Calculated properties

amorphous SiO2 surface bearing 4.1 OH groups per nm², reaction O-[C6H12BO2]* + MoCl5 → O-MoCl4* + [C6H12BO2]Cl at a full inhibitor layer of pinacolborane (bound by HBpin + H* → BC6H12O2* + H2; 2.8 per nm²), A = 1.45 nm² per cell by r2SCAN+rVV10 (remark: one patch of a glass that a learned potential made; the reference layer relaxed to a lower form; the slab has a lower form) → Bader partial charge on the reacting O atom in the transition-state structure -1.39 e, Bader partial charge on the reacting B atom in the transition-state structure 2.30 e, Bader partial charge on the reacting Mo atom in the transition-state structure 2.19 e, Bader partial charge on the reacting Cl atom in the transition-state structure -0.62 e
hydroxylated monoclinic ZrO2(-111), with 4.5 bridging OH per nm², carrying the product of Mo(CO)6 → Mo(CO)5* + CO, reaction Mo(CO)5* + H2 → Mo(CO)5(H2) (which leaves the surface), A = 1.33 nm² per cell by r2SCAN+rVV10 → Bader partial charge on the reacting O atom in the transition-state structure -1.24 e, Bader partial charge on the reacting Mo atom in the transition-state structure 1.44 e
amorphous Ta2O5 surface bearing 4.7 OH groups per nm², reaction O-H* + Mo(NtBu)2(NMe2)2 → O-Mo(NtBu)(NHtBu)(NMe2)2* (Mo(NtBu)2(NMe2)2 = bis(tert-butylimido)bis(dimethylamido)molybdenum), A = 1.27 nm² per cell by r2SCAN+rVV10 (remark: crowded by its periodic images; one patch of a glass that a learned potential made; the slab has a lower form) → Bader partial charge on the reacting O atom in the transition-state structure -1.18 e, Bader partial charge on the reacting H atom in the transition-state structure 0.60 e, Bader partial charge on the reacting Mo atom in the transition-state structure 2.28 e, Bader partial charge on the reacting N atom in the transition-state structure -1.24 e
amorphous HfO2 surface bearing 6.7 OH groups per nm², reaction O-[C4H12NSi]* + HfCp2Cl2 → O-Hf(C5H5)2Cl* + [C4H12NSi]Cl (HfCp2Cl2 = dichlorobis(cyclopentadienyl)hafnium) at a full inhibitor layer of bis(dimethylamino)dimethylsilane (bound by SiMe2(NMe2)2 + H* → SiC4H12N* + C2H7N; 1.7 per nm²), less one molecule per cell,, A = 1.19 nm² per cell by r2SCAN+rVV10 (remark: an unconfirmed saddle; one patch of a glass that a learned potential made) → Bader partial charge on the reacting O atom in the transition-state structure -1.37 e, Bader partial charge on the reacting Si atom in the transition-state structure 2.98 e, Bader partial charge on the reacting Hf atom in the transition-state structure 2.33 e, Bader partial charge on the reacting Cl atom in the transition-state structure -0.79 e
amorphous Al2O3 with 7.2 OH per nm², reaction O-H* + MoO2Cl2 → O-MoO2Cl* + HCl at a full inhibitor layer of HCOOH (bound by HCOOH + OH* → CHO2* + H2O; 4.5 per nm²), 1.11 nm² cell by r2SCAN+rVV10 (remark: an unconfirmed saddle; one patch of a glass that a learned potential made; the slab has a lower form) → Bader partial charge on the reacting O atom in the transition-state structure -1.37 e, Bader partial charge on the reacting H atom in the transition-state structure 0.44 e, Bader partial charge on the reacting Mo atom in the transition-state structure 2.62 e, Bader partial charge on the reacting Cl atom in the transition-state structure -0.47 e
amorphous Si3N4 with surface densities of 4.3 NH2 and 4.3 NH per nm², reaction [C11H19O2]* + Ru(tmm)(CO)3 → [C11H19O2]Ru(tmm)(CO)2* + CO (Ru(tmm)(CO)3 = tricarbonyl(trimethylenemethane)ruthenium) at a full inhibitor layer of 2,2,6,6-tetramethyl-3,5-heptanedione (enol) (bound by Hthd + NH2* → C11H19O2* + NH3; 1.7 per nm²), A = 1.16 nm² per cell by r2SCAN+rVV10 (remark: an unconfirmed saddle; one patch of a glass that a learned potential made; the slab has a lower form) → Bader partial charge on the reacting O atom in the transition-state structure -1.20 e, Bader partial charge on the reacting Ru atom in the transition-state structure 0.88 e, Bader partial charge on the reacting C atom in the transition-state structure 1.17 e
Mo(110) with a terrace O coverage of 0.9 nm⁻², etch step *Mo + *O → MoO(g) (the Mo is an adatom, and takes O from the terrace), surface area of 1.12 nm² per cell by r2SCAN+rVV10 → net Bader charge on the reacting O atom at the saddle point -1.14 e
bare (0001) face of ruthenium, reaction [C7H5O]* + Ru(tmm)(CO)3 → [C7H5O]Ru(tmm)(CO)2* + CO (Ru(tmm)(CO)3 = tricarbonyl(trimethylenemethane)ruthenium) at a full inhibitor layer of benzaldehyde (bound by benzaldehyde → C7H5O* + ½ H2; 2.5 per nm²), less one molecule per cell,, A = 1.57 nm² per cell by r2SCAN+rVV10 → Bader partial charge on the reacting O atom in the transition-state structure -1.15 e, Bader partial charge on the reacting Ru atom in the transition-state structure 0.89 e, Bader partial charge on the reacting C atom in the transition-state structure 1.08 e